First-principles data

Formula	System	Theory	Remark	Shortest bond length W-W [Å]	Longest bond length W-W [Å]	Bond length W-Cl (to the adsorbate) [Å]	Bond length W-Ti (to the adsorbate) [Å]
bare W(110)	surface W atom (bonded to 10 W, and to Cl and Ti of the adsorbate; level with the adsorbate-free surface's top heavy atom; one of 4 alike) beside intact adsorbed TiCl4, coverage 0.88 per nm²	r2SCAN+rVV10	at best metastable, as a reacted form is lower	2.70	3.27	2.53	2.70